At the PET-OMAD-S (machine-learned potential) level, Zr2TaGe2 (P4/mbm, #127) shows a polycrystalline shear modulus in the Voigt-Reuss-Hill approximation of 75.46 GPa, an E_VRH of 191.9 GPa, a second-order elastic constant C11 of 246.3 GPa, a second-order elastic constant C12 of 99.19 GPa, a second-order elastic constant C13 of 100.2 GPa and a second-order elastic constant C33 of 182.2 GPa. At the SCAN+rVV10 level, B-tantala (remark: doubtful: it includes the strain energy of another functional's geometry) shows an E_f of -3.13 eV/atom. Measurements on Ta2O5 (phase not stated) find a formation enthalpy of -3.028 eV/atom (298 K, combustion calorimetry). According to DFT-PBEsol, Nb2MnRu3 (P4/mmm) has an average volume per atom of 14.8 Å³/atom. According to DFT-HSE06, a thin film exposing the (100) face of Hf2Co2In (thickness ≈ 7 Å, indices referred to the ordered cell, Ir substituted for the outermost Co) has a theoretical VBM–CBM gap of 0.00 eV. At the DFT-r2SCAN level, a sheet of YPSe4 shows an ionisation energy of 6.30 eV. According to r2SCAN+rVV10, Na substituting for Ta (Na_Ta) in 1T-tantalum disulfide (P-3m1, #164) (doped with 11.1% sodium) has a density of states N(E) averaged over approximately EF ± 0.4 eV of 0.350 states/eV per atom. According to LAK, the neutral Al self-interstitial (Al_i) in Nb4AlC2As (P-6m2, #187) (simulation box of 32 atoms) has a density of states N(E) averaged over approximately EF ± 0.4 eV of 0.368 states/eV per atom. At the rVV10 level, Mg2Al2S3Te2 (P-3m1) shows a hole effective mass mh* harmonically averaged over directions of 0.344 mₑ, a polycrystalline shear modulus in the Voigt-Reuss-Hill approximation of 20.16 GPa, an E_VRH of 51.22 GPa, a second-order elastic constant C11 of 85.10 GPa and a second-order elastic constant C12 of 30.31 GPa. At the DFT-r2SCAN level, the (101) zinc aluminum selenide surface (I-42m, #121) (9.7 Å thick) shows an E_surf of 0.60 J/m². At the PET-OMAD-S (machine-learned potential) level, the (010) PbSnS2 surface (C2/m, #12) (4.1 Å thick) shows an E_surf of 0.23 J/m². At the DFT-PBEsol level, Cs4IrO4 (C2/m, #12) shows a magnetic moment of 0.33 Bohr magnetons per atom. According to MS0, Sb3AsTe3 (Pm, #6) (remark: doubtful: it includes the strain energy of another functional's geometry) has an E_f of -0.03 eV/atom. According to DFT-r2SCAN, substitutional Zn (Zn_Ru) in hexagonal close-packed ruthenium (1/36 substitution) has a length of lattice vector a of 2.701 angstrom, a unit-cell parameter c of 4.273 angstrom, a mean distance between the dopant and its 12 nearest neighbours of 2.703 angstrom and a relative change in volume per atom of 0.080 %. At the HISS level, Ba3RhC3N3 (P63/m) shows a theoretical VBM–CBM gap of 1.02 eV. According to WC, the (100) CoIn5 surface (I4/mcm, #140) (6.9 Å thick) has a work function of 3.90 eV. At the DFT-PBEsol level, Al substituting for Ga (Al_Ga) (4-fold site) in Ba2Au4AgGa3 (P-4m2, #115) (1/12 substitution) shows a density of states N(E) averaged over approximately EF ± 0.4 eV of 0.489 states/eV per atom.